- the gas-phase ligand exchange RhCl(PF3)2 + SiH(CH3)3 → RhH(PF3)2 + SiCl(CH3)3: PW6B95-D3(BJ)//ωB97X-D3(BJ) (remark: not checked against measurements; one step's saddle wasn't found in DFT) transition-state enthalpy at 298 K (relative to the separated reactants, singlet path, step 2 of 2) -64.2 kJ/mol
- 6-layer WS₂ in AbA BcB CaC BcB CaC BcB stacking, sites lettered from the bottom, anions in capitals: optB86b-vdW (remark: not checked against measurements) valence band maximum relative to the vacuum above -5.284 eV, conduction band minimum relative to the vacuum above -4.201 eV
- (La, P)-codoped t-HfO₂ (P42/nmc) with dopants on 3.12% and 3.12% of cation sites, respectively, stress-free, one quasi-random Hf30LaPO64 cell: HSE06 (remark: the same calculation in r2SCAN+rVV10 missed its lab check; the tetragonal cell is distorted, and is tetragonal only on average; linear only in small fields) mean static permittivity (at fixed strain) 37.9, lowest principal static permittivity (at fixed strain) 21.3, middle principal static permittivity (at fixed strain) 40.1, highest principal static permittivity (at fixed strain) 52.2
- wurtzite ZnO, Na_Zn-Ag_Zn complex, charge 0, spin 1, about Cs symmetry, nucleus: Zn with 4 O at 1.95 to 2.01 Å, 3.25 Å from the atom with the most spin, mean of 2 alike: PBEsol on HSE06 geometries quadrupole coupling eQVzz/h of ⁶⁷Zn 9.20 MHz, net spin on the atom (in its Voronoi cell) 0.011 electrons
- the reaction AlF2* → AlF* + F* on Pt(111): r2SCAN+rVV10//rev-vdW-DF2 (remark: the same calculation in rev-vdW-DF2 missed its lab check) activation barrier from the adsorbed reactant 1.56 eV
- amorphous InGaZnO4 with 6.9 OH per nm², band of the O-H stretch of OH bonded to Ga and In (one mode per cell) at the reacting site before the step O-H* + O-AlMe2* → (O)2AlMe* + CH4 (earlier: AlMe3 monomer binds at O-H and loses Me as CH4), 1.2 nm² cell: rev-vdW-DF2 (remark: such values missed their lab check in r2SCAN+rVV10; one small patch, and a learned potential made the glass) harmonic wavenumber 3662 cm-1
- amorphous Ga-Zn oxide (Ga:Zn = 1:5), Zn atom (neighbours O at 1.77 and 1.80 Å; nearest metal Zn at 2.86 Å; 2.45 Å from the defect) at an O vacancy (charge +2; the missing O was bonded to 1 Ga and 2 Zn; nearest metals Ga at 1.8 Å, Zn at 2.1 Å, Zn at 2.5 Å, Zn at 3.2 Å and Zn at 3.6 Å): HSE06 on r2SCAN geometries (remark: such values missed their lab check; a learned potential made the glass) quadrupole coupling C_Q of ⁶⁷Zn -65.6 MHz, field-gradient asymmetry η 0.15
- a-SiOCN (11 at.% H, Si₄₀O₄₀N₁₈C₁₀H₁₄ supercell), reaction Si-C + HBr → Si-Br + H-C of one molecule with one Si-C bond, at one 1.84 Å bond picked as typical, with the attacked Si bonded to 1 O and 3 C, and the leaving C to 2 H and 2 Si at angles of 105°, 109° and 114° to the bond: transition-state theory on r2SCAN+rVV10 (remark: not checked against measurements; the glass is a bond-switching model; the highest of 2 saddles; a higher saddle may lie on the way; no tunnelling or back reaction) log10 of the prefactor in s⁻¹ (including the zero-point term, 25 °C) 10.6, log10 of the rate constant in s⁻¹ (once the molecule is beside the bond, 400 °C) -11.3, log10 of the rate per bond in s⁻¹ (in equilibrium with the gas at 1 bar, 400 °C) -13.9, log10 of the prefactor in s⁻¹ (including the zero-point term, 400 °C) 11.3, log10 of the rate constant in s⁻¹ (once the molecule is beside the bond, 900 °C) -1.5, log10 of the rate per bond in s⁻¹ (in equilibrium with the gas at 1 bar, 900 °C) -5.7
- a shorted capacitor of polar (Pca21) Hf0.5Zr0.5O2 (001) between Mo(110) electrodes, 10 cation planes thick, ordered alloy, bcc Mo strained to fit the film, abrupt single-domain model, polarization counted from cubic fluorite: RPBE on r2SCAN+rVV10 geometries (remark: not checked against measurements) out-of-plane electric field in the film (negative if it opposes the polarization) -0.5 MV/cm
- V_O + NH complex near the a-Al₂O₃/a-SiO₂ interface, 1.2 Å into the amorphous Al2O3 from interface 1: HSE06 (remark: one site in one model; the passivant doesn't stay bonded at the defect) net spin moment (charge state +2) 0.00 μB
- bare Co(0001), ordered monolayer of the thiol C6H5F9S (R-SH → RS* + ½ H2, R = 1H,1H,2H,2H-perfluorohexyl), 3.81 molecules per nm², 2 per cell: rev-vdW-DF2 number of gauche bonds in the tails 0 per cell, mean number of bonds to the surface 3 per molecule, mean bond length from the molecule's S to the surface's Co 2.37 Å
- gas-phase reaction AlH(CH₃)₂ + CH₃SH → Al(CH₃S)(CH₃)₂ + H₂: ωB97M-V//ωB97X-D3(BJ) (remark: this method missed its lab check on activation energies) activation enthalpy at 298 K (from separated reactants, singlet path) -4.1 kJ/mol
- bare hexagonal La2O3(0001), F atom (bonded to 2 La of the surface) of reacted ClF3 (split into ClF (on La) and 2 × F (on La)), coverage 0.83 per nm²: r2SCAN on r2SCAN+rVV10 geometries (remark: other products may be lower) Bader charge of F (ground state) -0.72 e
- amorphous SiO₂ slab carrying 4.1 F atoms per nm² of surface, etch step (*O)3SiF + FNO(g) → (*O)2SiF2 + *ONO (FNO breaking the Si-O back bond), at the Si that starts bonded to F at 1.56, O at 1.61, O at 1.62 and O at 1.64 Å, whose 1.64 Å bond breaks, 1.45 nm² cell: rev-vdW-DF2//r2SCAN+rVV10 (remark: not checked against measurements; one patch of a glass that a learned potential made; one site of one small amorphous model; the surface is metastable, as it has a lower form) adsorption energy before reaction (negative if bound) -0.31 eV, reaction energy (from the separated reactants to the product) -1.25 eV
- (001)-oriented polar orthorhombic Hf₀.₅Zr₀.₅O₂ (space group Pca2_1) between short-circuited (110)-oriented tungsten electrodes, 8 cation planes thick, ordered alloy, bcc W strained to fit the film, abrupt single-domain model, polarization counted from cubic fluorite, with Zr in place of all the outermost cations at its top interface, polarized toward the top interface: PBEsol on r2SCAN+rVV10 geometries (remark: not checked against measurements) out-of-plane electric field in the film (negative if it opposes the polarization) 2.9 MV/cm
- ordered Mg₀.₅Zn₀.₅Se (P-4m2, No. 115), Sb_Se, an ordered alloy: HSE06 (remark: not checked against measurements) emission width at 300 K (hole capture at charge -1) 0.38 eV
- a-In-Si-O (In:Si = 5:1) containing an H_i defect, 155-atom sample no. 1, Fermi level at the conduction band minimum, against ½H2: HSE06 (relaxed in HSE06) (remark: a learned potential made the glass; the activation energy is too high, to judge by measurements on In-Ga-Zn oxides) lowest formation energy plus long-range migration barrier (charge +1) 0.01 eV
- SiH₂Cl₂* on acac-precovered CoSi(100) (mixed Co–Si termination, 2.6 acac ligands/nm²), 1.56 nm² cell, acac: acetylacetonate: RPBE//rev-vdW-DF2 (remark: the same calculation in rev-vdW-DF2 missed its lab check on clean surfaces; it may split as it lands; an adsorbed state may be short-lived; the clean surface's cell may differ in width; it binds differently on the clean surface) change in adsorption energy from the clean surface (positive if weaker) 0.88 eV
- otherwise clean InP(110), reaction In(CH3)2* → InCH3* + CH3* (decomposition of an adsorbed fragment; the group's CH3 moves to a surface In atom that is bonded to its site, and its In atom bonds to a surface In atom that is bonded to its site) at two bonded surface atoms (In-CH3 and P-In(CH3)2), 1.47 nm² cell: r2SCAN+rVV10 (remark: this method missed its lab check on barriers; the surface rearranged as it relaxed) activation barrier (from the start of the path) 0.60 eV, reverse barrier 0.52 eV
- amorphous In-Ga-Zn oxide (In:Ga:Zn = 1:4:1), O atom (bonded to 3 Ga; 3.09 Å from the defect) at an O vacancy (charge 0; the missing O was bonded to 1 In, 1 Ga and 1 Zn; nearest metals Ga at 1.5 Å, In at 1.6 Å, Zn at 2.2 Å, Ga at 3.3 Å and Ga at 3.6 Å): HSE06 on r2SCAN geometries (remark: such values missed their lab check; a learned potential made the glass) quadrupole coupling C_Q of ¹⁷O 5.66 MHz
- reaction SiF₄* → SiF₃* + F* on Si-terminated PtSi(011) (axes b < a < c) precovered with 10.1 Si per nm², 1.58 nm² cell: RPBE//rev-vdW-DF2 (remark: the clean surface was searched harder than the layer) energy of the transition state less that on the clean surface, both relative to the gas 0.00 eV
- hydroxylated m-HfO₂(001) with 7.6 bridging OH/nm², band of the O-H stretch of hydrogen-bonded OH bonded to two Hf (the lower in wavenumber of 2 such; one mode per cell) at the reacting site after the step O-H* + (O)2HfCl2* → (O)3HfCl* + HCl (earlier: HfCl4 binds at O-H and loses Cl as HCl, then the grafted group loses Cl as HCl to another O-H; one surface proton had also moved), 1.1 nm² cell: rev-vdW-DF2 (remark: such values missed their lab check in r2SCAN+rVV10; the product may have lower forms) harmonic wavenumber 2760 cm-1
- Ge-I, Oᵢ-N_Ge complex, at the measured lattice, charge +1, Cs symmetry, local vibrational mode: the highest of 5, an asymmetric Ge-O-Ge stretch: r²SCAN isotope shift of the harmonic wavenumber (¹⁸O in place of ¹⁶O at the defect's O) -43.9 cm-1
- aqueous oxidation of the Si-Sb bond of SiF3-SbH2 (a cluster model of antimony-doped silicon) by H2O2, 3 further explicit waters, etchant at 1 mol/L, multistep oxidation: PBE0-D3(BJ)/SMD//B3LYP-D4 (remark: this method missed its lab check; the change with temperature is unreliable) log10 of the Eyring rate per bond in s⁻¹ (80 °C, 1 mol/L of etchant) 4.9
- a shorted capacitor of wurtzite Zn0.67Mg0.33O (0001) between Al-ended IrAl(001) electrodes, 8 cation planes thick, ordered alloy with zigzag chains of the rarer cation, CsCl-type IrAl strained to fit the film, single domain, planes counted from the interface that the polarization points away from: r2SCAN+rVV10 (remark: not checked against measurements; the electrode is strained by up to 6.2%; an interface reacted) density of states at the Fermi level in cation plane 1 0.0091 per eV per cation, density of states at the Fermi level in cation plane 2 0.0046 per eV per cation, density of states at the Fermi level in cation plane 3 0.0039 per eV per cation, density of states at the Fermi level in cation plane 4 0.0027 per eV per cation, density of states at the Fermi level in cation plane 5 0.0016 per eV per cation, density of states at the Fermi level in cation plane 6 0.0018 per eV per cation
- amorphous In-Zn oxide (In:Zn = 2:1), O atom (bonded to 3 In; 2.58 Å from the defect) at an O vacancy holding one H (charge +1; as H on metal; the missing O was bonded to 4 In; nearest metals In at 1.9 Å, In at 2.1 Å, In at 2.4 Å, In at 2.6 Å and In at 3.3 Å): HSE06 on r2SCAN geometries (remark: such values missed their lab check; a learned potential made the glass) quadrupole coupling C_Q of ¹⁷O 4.88 MHz
- Si at the [-111] Σ13 (431) symmetric tilt grain boundary in fcc Cu, substituting on the most open Cu site, one solute atom per 0.98 nm²: r²SCAN (remark: this method missed its lab check) segregation energy from a substitutional site in bulk Cu (negative if bound) 0.10 eV
- GeO₂ in the amorphous state, reaction Ge-O + NH3 → Ge-NH2 + H-O of one molecule with one Ge-O bond, at one 1.77 Å bond picked as typical, with the attacked Ge bonded to 4 O, and the leaving O to 2 Ge at an angle of 113° to the bond: rev-vdW-DF2 on r2SCAN+rVV10 geometries (remark: the same calculation in r2SCAN+rVV10 missed its lab check on reaction energies; a learned potential made the glass; other bonds change too; the attacked bond doesn't fully break) reaction energy (from the free gas and the empty glass, negative if favourable) 0.28 eV
- amorphous In-Ga oxide (In:Ga = 1:2), O atom (neighbours Ga at 1.83 Å (which has 4 O), Ga at 1.85 Å (4 O), In at 2.53 Å (6 O); 2.79 Å from the defect) at an O vacancy (charge +2; the missing O was bonded to 1 In and 3 Ga; nearest metals Ga at 1.8 Å, Ga at 2.3 Å, In at 2.8 Å, Ga at 3.2 Å and Ga at 3.5 Å): LAK with a full core hole on r2SCAN geometries (remark: such values missed their lab check; a learned potential made the glass) shift of the onset of the O K-edge absorption (relative to the same atom without the defect) -0.26 eV, shift of the centroid of the O K-edge absorption (relative to the same atom without the defect) -0.06 eV
- aqueous cleavage of the Si-Si bond of SiF2-Si on an edge of a ten-atom cage cut from silicon and capped with H, as on a (100) face (a cluster model of silicon) by acid hydrolysis with H3O⁺, 3 further explicit waters, etchant at 1 mol/L, associative path: PBE0-D3(BJ)/SMD//B3LYP-D4 (remark: this method missed its lab check; probably too high, as the hydronium must stay beside the bond) Gibbs energy of the reactant complex relative to the separated reactants (25 °C) 35.3 kJ/mol, Gibbs energy of the first intermediate relative to the separated reactants (adduct, 25 °C) 73.3 kJ/mol, Gibbs energy of the second intermediate relative to the separated reactants (adduct, 25 °C) 87.4 kJ/mol, Gibbs energy of the third intermediate relative to the separated reactants (with the bond broken and a new group on the center, 25 °C) 117.1 kJ/mol, Gibbs energy of the product complex relative to the separated reactants (25 °C) -33.0 kJ/mol
- pristine Cu₂O(111) after adsorption of 4.8 HBr/nm², removal of one surface atom as CuBr(g), 1.24 nm² cell: RPBE//r2SCAN+rVV10 (remark: not checked against measurements; a rebuilt layer, which a real surface needn't reach; an upper bound) removal energy (at the easiest site found, with any ligands taken from the surface) 1.46 eV
- wurtzite AlN (P6₃mc, No. 186), Ru_Al, charge 0, spin 1/2, about C1 symmetry, nucleus: N with 3 Al at 1.84 to 1.88 Å and 1 Ru at 2.02 Å, 2.02 Å from the atom with the most spin, the higher in isotropic coupling's size of 2 such: DD-PBE0 on HSE06 geometries isotropic ¹⁴N hyperfine coupling a 9.73 MHz, axial ¹⁴N hyperfine coupling b (A∥ = a + 2b) 4.49 MHz, quadrupole coupling eQVzz/h of ¹⁴N -0.87 MHz, net spin on the atom (in its Voronoi cell) 0.071 electrons